DFT results

Calculations on La4HF3Cl8 (Imm2) with r2SCAN+D3(BJ) yield a formation energy of -3.08 eV/atom.
With HISS+SOC, we obtain for the (110) facet of AlLuSi (Cmcm) (14.7 Å slab) a work function of 4.31 eV.
Calculations on the (10-10) surface of ScZr2N3 (P-3m1) (5.5 Å film) with HSE06 (remark: doubtful: it includes the strain energy of another functional's geometry) yield a surface energy of 3.06 J/m2.
Calculations on BaSeAsPO8 (Cm) with GGA-PBEsol (remark: doubtful) yield a hole mass (harmonic mean over directions) of 2.952 m_e.
Calculations on a neutral P interstitial in CrPt4PdP (P4/mmm) (28-atom cell) with PBEsol+DMFT yield a largest lasting moment of a d shell in the paramagnet of 3.962 μB and a largest instantaneous moment of a d shell of 4.109 μB.
With MS-B86bl, we obtain for a neutral vacancy on the Ta sublattice (site 1 of 2) in NbTaTiC3 (P3m1) (48 atoms per supercell) a density of states within about 0.4 eV of the Fermi level of 0.282 states/eV per atom.
Calculations on neutral interstitial F in SnPb4S4Se (Cm) (30 atoms per supercell) with HSE06 yield a theoretical widest gap near the Fermi level of 0.710 eV and a theoretical gap between filled and empty levels of 0.000 eV.
With vdW-DF-C09, we obtain for the (110) facet of CuY2La (P4/mmm) (7.4 Å slab) a work function of 2.31 eV.